Calculated properties

r2SCAN+rVV10 with HSE06 band edges run on Bi2Ge2S5 (space group #164), V_S center, 1a position with (x, y, z) = (0, 0, 0) (remark: further charges may be stable; By its imaginary polar vibration the perfect crystal would distort at 0 K, and these numbers are for the undistorted form) finished: transition level above valence band (+2/+1) = 0.98 eV, transition level below conduction band (+2/+1) = 0.00 eV, transition level above valence band (+1/0) = 0.98 eV, transition level below conduction band (+1/0) = 0.00 eV
PBE0 run on β-Si3N4, Si_N–C_N pair (remark: the host may rearrange around C_N–Si_N(+2)) finished: transition level above valence band (+2/0) = 1.24 eV